First-principles data

ωB97M-V//ωB97X-D3(BJ) predicts that gaseous Ir(C5Me5)(CO)⁺ (cation of: carbonyl(pentamethylcyclopentadienyl)iridium) has a multiplicity of the electronic ground state of 2.

r²SCAN+rVV10//rev-vdW-DF2 gives the reaction CH3CH(CH3)CHC(CH3)CH3* → CH3C(CH3)CHC(CH3)CH3* + H* on Ru(10-11) (remark: the same calculation in rev-vdW-DF2 missed its lab check) an E_a from the adsorbed reactant of 0.16 eV and an apparent activation energy relative to the gas-phase reactant of -1.71 eV.

LAK gives MAX-phase GaMo₂C (r2SCAN-optimized geometry) a ρ₀λ product along a (constant mean free path approximation) of 7.81 ×10⁻¹⁶ Ω m², a resistivity–mean free path product for transport along c, constant-λ approximation of 17.8 ×10⁻¹⁶ Ω m² and a resistivity-mean free path product ρλ in the constant-λ approximation (from the orientationally averaged conductivity) of 9.61 ×10⁻¹⁶ Ω m².

ωB97M-V//ωB97X-D3(BJ) predicts that the gas-phase dissociation SnCl2(OMe2)⁻ (in loosely held pieces) → SnCl(OMe2) + Cl⁻ (remark: not checked against measurements) has a D(0 K) of 1.65 eV.

ωB97M-V/SMD//B3LYP-D4 with 12 explicit outer waters predicts that aqueous-phase C₄H₇NO₄ (singlet, protonated at amine N and carboxyl O; ligand, in any protonation state: iminodiacetate) has an average combined charge of the outer solvating waters in the intrinsic atomic orbital scheme of -0.05 e.

HSE06 gives N in an interstitial position neighboring substitutional Sn in Si (most stable configuration of each charge state) a (0/-) acceptor level above the valence band of 1.04 eV, a pressure coefficient of the (0/-1) charge transition level with respect to the valence band edge of -18 meV/GPa and a rate of change with pressure of E_C − E_T for the (0/-1) level of 0 meV/GPa.

G0W0@r²SCAN + r²SCAN relaxation energies gives Ni in an interstitial position in ferroelectric orthorhombic HfO₂ (remark: a lower state may be missing; less sure for a partly filled d or f shell; the host's gap may be too narrow; not converged with the cell's size; not checked against measurements) a (+/0) donor level above the valence band of 4.21 eV and a (0/2-) transition level above the valence band of 5.21 eV.

DLPNO-CCSD(T)/CBS//B3LYP-D4 plus ωB97M-V/SMD solvation gives the aqueous-phase oxidation of SiH₂(GeH₃)-GeH₃ (a model cluster for SiGe) with H₂O₂ at the Si-Ge bond (extra explicit H2O: 3, etchant: 1 mol/L, reaction type: multistep oxidation) (remark: this method missed its lab check; ωB97M-V's barriers for Ge and SiGe are far above those from measured etch rates) a ΔG‡(25 °C, largest rise from reactants or any earlier minimum) of 132.1 kJ/mol and a log10 of the Eyring rate constant per bond (s⁻¹) at 25 °C and 1 M etchant of -10.4.

LAK on r²SCAN geometries predicts that an O atom (bonded to 2 In, 1 Ga and 1 Zn; 2.33 Å from the defect) at interstitial H (charge -1; as H on metal; nearest metals Zn at 1.5 Å, Ga at 2.1 Å, In at 2.6 Å, In at 3.2 Å and Ga at 3.5 Å) in a-In–Ga–Zn–O with cation ratio In:Ga:Zn = 2:1:1 (remark: such values missed their lab check; a learned potential made the glass; usually not the lowest form at this charge) has an oxygen-17 quadrupolar coupling C_Q of -2.27 MHz.

r²SCAN+rVV10 predicts that the reaction Si-H + HBr → Si-Br + H2 of one molecule with one Si-H bond in hydrogenated amorphous silicon nitride (SiN:H) with 20% H (modelled as Si44N62H26) (at one 1.48 Å bond picked as typical, with the attacked Si bonded to 2 H and 2 N, and the leaving H to 1 Si) (remark: not checked against measurements; the glass is a bond-switching model) has a reactant complex energy with respect to the isolated molecule and the empty glass of 1.73 eV.

B2GP-PLYP-D3(BJ)//ωB97X-D3(BJ) predicts that the I-loss channel forming C₂H₅⁻ in DEA to gaseous C₂H₅I (parent molecule: iodoethane) (remark: not checked against measurements) has a thermodynamic energy threshold E_thr at 0 K of 2.62 eV.

ωB97X-D3(BJ) predicts that the gas-phase TS connecting the reactants HCl and cyclo[CH₂SiH₂CH₂SiH₂] with the product CH₃SiH₂CH₂SiH₂Cl (singlet path; second reactant: a molecular model of a carbosilane ring of two Si; surface modeled: a low-k organosilicate) has a length of the H-Cl bond being cleaved of 1.80 Å, a Mayer bond order of the breaking H–Cl bond of 0.30, a length of the Si-C bond being cleaved of 2.12 Å, a Mayer bond order of the breaking Si–C bond of 0.56, an interatomic distance R(H-C) of the incipient bond of 1.23 Å and a Mayer's bond order for the nascent hydrogen-carbon bond of 0.54.

HSE06 on r²SCAN geometries predicts that an O atom (bonded to 2 In and 1 Ga; 2.64 Å from the defect) at interstitial H (charge +1; as a hydroxyl; nearest metals Zn at 2.6 Å, Zn at 2.6 Å, Zn at 2.7 Å, In at 2.9 Å and Ga at 3.1 Å) in amorphous InGaZnO₄ generated with a cooling rate of 270 K/ps (remark: such values missed their lab check; a learned potential made the glass) has an oxygen-17 quadrupolar coupling C_Q of 5.29 MHz.

r2SCAN predicts that the RhAl(110)/O-terminated α-quartz SiO₂(0001) coincidence interface with Cl substituted on Rh sites (most favorable segregation site, 1 solute per 1.25 nm², supercell with 10:6 surface cells, rotation angle 0°, in-plane strains in SiO₂ of 0.9% and -1.1%) (remark: an idealized interface, with no sites tried inside the SiO2; the partner has distorted) has a closest Cl-Rh separation at the solute atom of 2.33 Å, a closest Cl-O separation at the solute atom of 2.91 Å, a closest Cl-Al separation at the solute atom of 3.13 Å, a Cl solute charge from Bader analysis of -0.48 e and a Voronoi volume of the Cl solute of 20.0 Å3.

ωB97M-V//ωB97X-D3(BJ) gives the gas-phase dissociative ionization e⁻ + CF3CF2CH3 → CH3CFCF3 + F⁺ + 2 e⁻ (parent molecule: 1,1,1,2,2-pentafluoropropane) a thermodynamic energy threshold E_thr at 0 K of 22.53 eV.

PBE0-D3(BJ)//ωB97X-D3(BJ) gives the gas-phase dissociative ionization e⁻ + HfCp2(OMe) → HfCp2 + OCH3⁺ (rearranged) + 2 e⁻ (remark: not checked against measurements; a ground state's spin is unsure) a thermodynamic energy threshold E_thr at 0 K of 12.19 eV.